First-principles data

B3LYP-D4/C-PCM with no outer waters run on [Hf(C₆H₁₀NO₄)(OH)(H₂O)₂] species in an aqueous medium, distorted capped trigonal prismatic, singlet, ligand bound by 2 alcohol O, 1 amine N and 1 carboxyl O; ligand, in any protonation state: bicinate finished: shortest bond length from Hf to the ligand's alcohol O = 2.017 Å, longest bond length from Hf to the ligand's alcohol O = 2.071 Å, Hf–O(carboxyl) distance = 2.163 Å, Hf-N(amino) bond length = 2.487 Å, Hf–O distance to the hydroxido ligand = 2.076 Å, shortest Hf–O_w bond distance = 2.316 Å